gas-phase dissociative electron attachment e⁻ + MgH(OMe) → Mg(OMe) + H⁻ / r²SCAN-D4//ωB97X-D3(BJ) (remark: not checked against measurements) / reaction threshold energy from thermochemistry at 0 K 2.15 eV
the gas-phase dissociative electron attachment e⁻ + GeHMe2Cl → GeHMe2⁻ + Cl / r²SCAN-D4//ωB97X-D3(BJ) (remark: not checked against measurements) / reaction threshold energy from thermochemistry at 0 K 3.14 eV
F⁻ + RuFCl2⁺ ion-pair channel of gas-phase RuF2Cl2 under electron impact / B2GP-PLYP-D3(BJ)//ωB97X-D3(BJ) (remark: not checked against measurements; a ground state's spin is unsure) / reaction threshold energy from thermochemistry at 0 K 9.47 eV
dissociative ionization of gaseous CrOF3 into CrF3 + O⁺ + 2 e⁻ by electron impact / PBE0-D3(BJ)//ωB97X-D3(BJ) (remark: not checked against measurements) / reaction threshold energy from thermochemistry at 0 K 17.31 eV
gas-phase negative ion formation via e⁻ + SF3Cl → SF3 + Cl⁻ / CCSD(T)//ωB97X-D3(BJ) (remark: not checked against measurements) / reaction threshold energy from thermochemistry at 0 K -1.15 eV
gas-phase dissociative electron attachment e⁻ + GeH2(OMe) → GeH(OMe) + H⁻ / CCSD(T)//ωB97X-D3(BJ) (remark: not checked against measurements) / reaction threshold energy from thermochemistry at 0 K 1.03 eV
gas-phase dissociative ionization e⁻ + InMe2(NC4H8) → InMe2 + NC4H8⁺ (rearranged) + 2 e⁻, ligand: pyrrolidino / r²SCAN-D4//ωB97X-D3(BJ) (remark: not checked against measurements) / reaction threshold energy from thermochemistry at 0 K 7.76 eV
gas-phase ion-pair formation e⁻ + Fe(C4H6) → Fe⁻ + 1,3-C4H6⁺ + e⁻, ligand: butadiene / ωB97M-V//ωB97X-D3(BJ) (remark: not checked against measurements; unsure, as CCSD(T) disagrees) / reaction threshold energy from thermochemistry at 0 K 9.39 eV
the gas-phase dissociative ionization e⁻ + 1-C6H12 → CH3CH2CH2CHCHCH2 + H⁺ + 2 e⁻, parent molecule: 1-hexene / r²SCAN-D4//ωB97X-D3(BJ) / reaction threshold energy from thermochemistry at 0 K 16.87 eV
gas-phase DEA channel CH3CF3 + e⁻ → CF3⁻ + CH3, parent molecule: 1,1,1-trifluoroethane / ωB97M-V//ωB97X-D3(BJ) (remark: not checked against measurements) / reaction threshold energy from thermochemistry at 0 K 2.59 eV
the gas-phase dissociative ionization e⁻ + BF2(OH) → BF2 + OH⁺ + 2 e⁻ / B2GP-PLYP-D3(BJ)//ωB97X-D3(BJ) (remark: not checked against measurements) / reaction threshold energy from thermochemistry at 0 K 19.30 eV
the gas-phase ion-pair formation e⁻ + LaCl3(NCMe) → LaCl3⁻ + MeCN⁺ + e⁻, NCMe: acetonitrile / ωB97M-V//ωB97X-D3(BJ) (remark: not checked against measurements) / reaction threshold energy from thermochemistry at 0 K 11.66 eV
the gas-phase dissociative electron attachment e⁻ + Ir(OMe)3 → Ir(OMe)2 + OCH3⁻ / ωB97M-V//ωB97X-D3(BJ) (remark: not checked against measurements; a ground state's spin is unsure) / reaction threshold energy from thermochemistry at 0 K 1.21 eV
gas-phase ion-pair formation e⁻ + Ta(vinyl)F4 → Ta(vinyl)F3⁺ + F⁻ + e⁻ / B2GP-PLYP-D3(BJ)//ωB97X-D3(BJ) (remark: not checked against measurements) / reaction threshold energy from thermochemistry at 0 K 9.60 eV
dissociative ionization of gaseous SnClI into SnI + Cl⁺ + 2 e⁻ by electron impact / B2GP-PLYP-D3(BJ)//ωB97X-D3(BJ) (remark: not checked against measurements) / reaction threshold energy from thermochemistry at 0 K 16.69 eV
gas-phase DEA channel CF3OCH3 + e⁻ → CF3O⁻ + CH3, parent molecule: methyl trifluoromethyl ether / PBE0-D3(BJ)//ωB97X-D3(BJ) (remark: not checked against measurements) / reaction threshold energy from thermochemistry at 0 K -0.35 eV